{"compound": "CN adsorbed on Ir(111) precovered with 6.8 CN per nm²", "system": "1.03 nm² cell", "method": "r²SCAN+rVV10//rev-vdW-DF2", "remark": "the same calculation in rev-vdW-DF2 missed its lab check on clean surfaces; the layer rearranges into a higher form than its reference, and a lower one may exist", "formation energy relative to CH4(g), NH3(g) and H2(g) [eV]": 3.59, "shift in adsorption energy vs. the clean surface (positive if weaker) [eV]": 1.06}
{"compound": "Ti(NH)Br* + H* → Ti(NH)* + HBr* on TiN(100) (N/Ti termination)", "method": "r²SCAN+rVV10//rev-vdW-DF2", "remark": "the same calculation in rev-vdW-DF2 missed its lab check; freeing the products takes more than this barrier; only an estimate, as no saddle converged; a reactant or product has no intact minimum", "activation barrier from reactants adsorbed at infinite separation [eV]": 3.17}
{"compound": "Mg-Ti co-doped wurtzite GaN with 16.7% Mg and 16.7% Ti on the cation sites", "system": "(0001) film at -2% biaxial strain, one quasi-random Ga32Mg8Ti8N48 cell", "method": "r²SCAN+rVV10", "remark": "not checked against measurements", "piezoelectric coupling coefficient kt^2 [%]": 1.5}
{"compound": "the reaction AlI3* → AlI2* + I* on Al/Sc-terminated Al3Sc(111)", "method": "rev-vdW-DF2", "remark": "this method puts whole depositions too far uphill", "reaction energy with each species adsorbed separately [eV]": -0.07}
{"compound": "RhAl", "space_group": "Pm-3m", "system": "H trapped at a vacancy of Rh, H next to 1 Rh and 4 Al", "method": "r²SCAN+rVV10 on rescaled r²SCAN geometries", "remark": "not checked against measurements", "vacancy trapping energy of interstitial hydrogen neglecting zero-point energy (positive when trapping is favorable) [eV]": 0.89, "Eb(H–vacancy) for interstitial H (positive = bound, incl. r²SCAN ZPE) [eV]": 0.87}
{"compound": "titanium disilicide", "space_group": "Fddd", "system": "C54 structure, axes b < a < c, in shear on (011) along [0-11], other stresses relaxed", "method": "DFT-r2SCAN", "lowest phonon frequency at 21% shear strain (small-supercell wavevectors, translational modes excluded, negative if imaginary) [THz]": 1.27}
{"compound": "atomic Cl adsorbed on amorphous Al2O3 with 7.2 OH per nm²", "system": "coverage 0.90 per nm²", "method": "r²SCAN+rVV10", "remark": "one small patch, and a learned potential made the glass; the surface is metastable, as it has a lower form; a bond of the surface opens", "net QTAIM charge of the adsorbate [e]": -0.33, "vacuum energy level shift on adsorption [eV]": 0.04, "magnitude of the net Hirshfeld spin moment on the adsorbate [μ_B]": 0.58}
{"compound": "amorphous indium gallium zinc oxide with an atomic ratio of In:Ga:Zn = 3:2:1", "system": "In atom (bonded to 6 O at 2.04 to 2.49 Å), defect-free, quenched sample 1", "method": "DFT-r2SCAN", "remark": "such values missed their lab check, which had only other elements; a learned potential made the glass", "C_Q (e²qQ/h) of ¹¹⁵In [MHz]": -355, "quadrupole asymmetry parameter η": 0.59}
{"compound": "adsorbate-free Co(0001)", "system": "surface Co atom (bonded to 2 H and 9 Co; 0.1 Å above the adsorbate-free surface's top heavy atom) beside reacted AsH3 (split into As (on Co) and 3 × H (on Co)), coverage 1.19 per nm²", "method": "RPBE ΔSCF on r²SCAN+rVV10 geometries", "remark": "its lab check passed, but had no case like this; its calibration, in a metal, may not carry over; other products may be lower; about the mean of a spin-split line", "Co 2p3/2 binding energy (referenced to the Fermi level, calibrated to one measured line) [eV]": 778.21}
{"compound": "I⁻ + SnCl3⁺ ion-pair channel of gas-phase SnCl3I under electron impact", "method": "r²SCAN-D4//ωB97X-D3(BJ)", "remark": "not checked against measurements", "minimum energy thermochemically required for the reaction at 0 K [eV]": 8.11}
{"compound": "Fe–Os pair (neutral atoms, isolated)", "system": "lowest electronic state found", "method": "scalar-relativistic r²SCAN", "E_HOMO at R = 0.7 Å [eV]": -4.87, "E_HOMO at R = 0.8 Å [eV]": -4.60, "E_HOMO at R = 0.9 Å [eV]": -4.52, "E_HOMO at R = 1 Å [eV]": -4.42, "E_HOMO at R = 1.1 Å [eV]": -3.72, "E_HOMO at R = 1.2 Å [eV]": -3.80}
{"compound": "the reaction SiCl(CH3)3* → Si(CH3)3* + Cl* on Ru(0001)", "method": "harmonic transition-state theory on rev-vdW-DF2", "remark": "this method missed its lab check on barriers", "log₁₀ of the forward rate constant kf (s⁻¹) at 200 °C": 6.3, "log₁₀ of the forward rate constant kf (s⁻¹) at 300 °C": 7.3, "log₁₀ of the forward rate constant kf (s⁻¹) at 400 °C": 8.0, "log10 of the reverse rate coefficient in s⁻¹ per surface site at 300 °C, for unit coverages of the reacting species": -2.3, "log10 of the fraction of gas-phase collisions with the surface that lead to reaction at 300 °C": -2.8}
{"compound": "parallel bilayer of boron phosphide on MoS2 midway between AbA Bc and AbA Ca stacking", "system": "sites lettered from the bottom, anions in capitals, strained to a common lattice", "method": "rev-vdW-DF2", "remark": "not checked against measurements", "potential step ΔV (upper minus lower vacuum) [mV]": 231.7}
{"compound": "gaseous NiCl2(NHMe2)", "system": "name: dichloro(dimethylamine)nickel", "method": "binary-encounter-Bethe (BEB) theory on Hartree-Fock orbitals with an ωB97M-V threshold", "remark": "not checked against measurements; its ionization threshold is unsure; Hartree-Fock's electronic state may differ from DFT's", "total EI cross section (70 eV) [Å²]": 16.3, "total EI cross section (100 eV) [Å²]": 16.1, "total EI cross section (200 eV) [Å²]": 13.1, "total EI cross section (500 eV) [Å²]": 7.96, "total EI cross section (1000 eV) [Å²]": 4.92}
{"compound": "c-boron nitride", "system": "point defect As_B, charge +2, no free-carrier scattering, 1e20 defects/cm³", "method": "PBEsol (partly with r²SCAN force constants) + T-matrix and Boltzmann transport", "remark": "the same calculation in r2SCAN missed its lab check on dopants that give free carriers; the defect's scattering is probably a little low; from a small supercell, whose images affect the defect strongly", "κL (300 K, defect IFC perturbation only) [W/mK]": 658}
{"compound": "amorphous In-Ga-Zn oxide (In:Ga:Zn = 1:4:1)", "system": "O atom (bonded to 4 Ga; 3.12 Å from the defect) at interstitial H (charge +1; as a hydroxyl; nearest metals Ga at 2.4 Å, Ga at 2.5 Å, Ga at 2.6 Å, Ga at 2.6 Å and In at 2.7 Å)", "method": "HSE06 on r²SCAN geometries", "remark": "such values missed their lab check; a learned potential made the glass", "¹⁷O C_Q [MHz]": -2.34}
{"compound": "amorphous Si3N4, surface groups: 4.3 NH2/nm² + 4.3 NH/nm²", "system": "reaction [C5HF6O2]* + MoO2Cl2 → Cl* + [C5HF6O2]MoO2Cl at a full inhibitor layer of hexafluoroacetylacetone (enol) (bound by Hhfac + NH2* → C5HO2F6* + NH3; 1.7 per nm²), 1.16 nm² cell", "method": "r²SCAN+rVV10", "remark": "one patch of a glass that a learned potential made; the slab has a lower form", "q_Bader of the reacting Si atom at the transition state [e]": 3.04, "q_Bader of the reacting O atom at the transition state [e]": -1.23, "q_Bader of the reacting Mo atom at the transition state [e]": 2.57, "q_Bader of the reacting Cl atom at the transition state [e]": -0.61}
{"compound": "R3m phase of InGaZnO4 with hafnium impurities occupying 4% of the gallium lattice sites (4.9×10²⁰ per cm³)", "system": "crystal with Ga and Zn in separate layers, periodic array of neutral dopants, at the undoped r2SCAN lattice, no spin-orbit coupling", "method": "TASK on r²SCAN geometries", "remark": "the same calculation in HSE06 missed its lab check", "band-filling shift of the absorption edge for as many electrons in the rigid bands of the dopant-free host [eV]": 0.721, "m*_opt (undoped host, rigid bands, same electron concentration) [m_e]": 0.369, "bare plasma energy for the same number of electrons in the rigid bands of the undoped host [eV]": 1.35}
{"compound": "tellurium-doped P6₃mc GaN with 2.08% substitution on the nitrogen sublattice (9.2×10²⁰ dopant atoms/cm³)", "system": "periodic array of neutral dopants, at the undoped r2SCAN lattice, no spin-orbit coupling", "method": "HSE06 on r²SCAN geometries", "remark": "this method missed its lab check", "Fermi level position above the VBM [eV]": 4.098, "upward shift of the absorption onset energy [eV]": 1.066, "optical effective mass of electrons m*_opt [m_e]": 0.410, "intraband plasma frequency [eV]": 1.75}
{"compound": "gaseous WFCl", "system": "name: chlorofluorotungsten", "method": "PBE0-D3(BJ)//ωB97X-D3(BJ)", "remark": "a ground state's spin is unsure", "electronic energy of the quintet relative to the triplet [eV]": -0.29}
{"compound": "CH3F/a-HfO2 with 6.7 surface OH groups per nm²", "system": "coverage 0.84 per nm², intact", "method": "HSE06-D3//r²SCAN+rVV10", "remark": "not checked against measurements; one small patch, and a learned potential made the glass", "E_slab+ads − E_slab − E_ads,free [eV]": -0.55}
{"compound": "a 5-layer stack of GaSe in AbbA BccB AbbA BccB AbbA stacking", "system": "sites lettered from the bottom, anions in capitals", "method": "HSE06 on r²SCAN+rVV10 geometries", "remark": "not checked against measurements", "energy of the valence band top at the Gamma point measured from the vacuum level above [eV]": -5.661, "fraction of the VBM probability density in layer 1 from the bottom [%]": 8, "fraction of the VBM probability density in layer 2 from the bottom [%]": 25, "fraction of the VBM probability density in layer 3 from the bottom [%]": 33, "fraction of the VBM probability density in layer 4 from the bottom [%]": 25, "fraction of the VBM probability density in layer 5 from the bottom [%]": 8}
{"compound": "non-crystalline In-Zn oxide of metal composition In:Zn = 1:1", "system": "In atom (bonded to 5 O; 3.82 Å from the defect) at an O vacancy (charge 0; the missing O was bonded to 2 In and 3 Zn; nearest metals Zn at 1.7 Å, In at 2.0 Å, Zn at 2.2 Å, Zn at 2.6 Å and In at 2.6 Å)", "method": "HSE06 on r²SCAN geometries", "remark": "such values missed their lab check, which had only other elements; a learned potential made the glass", "C_Q (e²qQ/h) of ¹¹⁵In [MHz]": 252}
{"compound": "BeSe", "space_group": "F-43m", "system": "slip by 1/2[1-10] on (111), in the glide set", "method": "PBEsol on r²SCAN geometries", "remark": "not checked against measurements", "unstable SFE with out-of-plane relaxation only [mJ/m²]": 3399}
{"compound": "(10-14) facet of MgCl2", "system": "reaction Mg* + 2 Cl* + 2 CF3COOH(g) → Mg vacancy + Mg(CF3COO)2(g) + 2 HCl(g) at a top Mg atom (originally bonded to 5 Cl), 1.56 nm² cell", "method": "ωB97M-V//r²SCAN+rVV10", "remark": "r2SCAN+rVV10 missed its lab check on which materials etch", "energy change of the overall reaction per etched atom [eV]": 2.92}
{"compound": "indium(III) phosphide", "space_group": "F-43m", "system": "in shear on (001) along [100], other stresses relaxed", "method": "DFT-PBEsol", "true shear stress τ at γ = 1.4% [GPa]": 0.60, "true shear stress τ at γ = 3.5% [GPa]": 1.51, "true shear stress τ at γ = 7% [GPa]": 3.01, "true shear stress τ at γ = 10.5% [GPa]": 4.48, "true shear stress τ at γ = 14% [GPa]": 5.92, "true shear stress τ at γ = 17.5% [GPa]": 7.29}
{"compound": "an isolated pair of neutral Sc and In atoms", "system": "lowest electronic state found, spin-unrestricted", "method": "scalar-relativistic r²SCAN", "remark": "spin-contaminated, so the true ground state's may differ", "Nα − Nβ at R = 2.4 Å": 2, "Nα − Nβ at R = 2.6 Å": 2}
{"compound": "freestanding (101)-oriented rutile GeO2 (P42/mnm) film 6 cation layers thick", "system": "2×1 cell, with 2 H2O taken up on each face per 46 Å² cell", "method": "r²SCAN+rVV10", "remark": "not checked against measurements", "bulk-referenced out-of-plane strain between cation planes 1 and 2 (labeled from the surface, two-face average) [%]": -0.6, "bulk-referenced out-of-plane strain between cation planes 2 and 3 (labeled from the surface, two-face average) [%]": 0.3, "bulk-referenced out-of-plane strain between cation planes 3 and 4 (labeled from the surface, two-face average) [%]": -0.1}
{"compound": "Al interstitial in a-Si2N2O", "system": "charge +1, mean over cells' lowest sites", "method": "DFT-r2SCAN", "remark": "a learned potential made the glass; the guest binds to a flaw of the glass in some cells", "net Bader charge of Al [e]": 2.58, "total magnetic moment [μ_B]": 0}
{"compound": "rutile TiO2 with 1 Zn for Ti and 2 F for O in 8 formula units", "system": "lowest arrangement found, stress-free, space group C2/m, the ideal rutile cell's axes a ≤ b", "method": "r²SCAN+rVV10", "remark": "this method missed its lab check; undoped rutile TiO2 comes out much too soft", "frequency of the a-polarised soft phonon [cm-1]": 74, "soft-mode frequency (E ∥ b) [cm-1]": 74, "frequency of the c-polarised soft phonon [cm-1]": 121, "soft-mode fraction of the ionic dielectric constant along a": 0.52, "Δε_soft/ε_ion along b": 0.52, "fractional soft-mode contribution to ε_ion along c": 0.10}
{"compound": "Ga vacancy with 2 added H near the amorphous Al2O3/amorphous InGa3Zn2O8 interface", "system": "2.2 Å into the amorphous InGa3Zn2O8 from interface 1", "method": "HISS", "remark": "one site in one model; a metastable level in HSE06; the glass itself may hold the carrier; the same calculation in HSE06 missed its lab check", "thermodynamic charge-state transition energy (0/-1) measured from the valence band top of amorphous InGa3Zn2O8 [eV]": 0.98}
{"compound": "aqueous cleavage of the Zn-O bond of Zn(OH)(H2O)2-OZn(OH)(H2O)2 (a cluster model of an oxide of In, Ga, Zn or Sn, such as IGZO or ITO) by oxalic acid", "system": "3 further explicit waters, etchant at 1 mol/L, a path on which the metal first binds the new group", "method": "B3LYP-D4/C-PCM", "remark": "this method missed its lab check; the metal has fewer neighbors than in many solids, so may react far more easily than its film; the metal may hold too few waters; ωB97M-V's barriers on metals are below measured ones; forms with a further bridge, which can be much lower, were left out", "Gibbs free energy rise ΔG (25 °C, between the two barrier-defining points of ωB97M-V) [kJ mol⁻¹]": 23.5}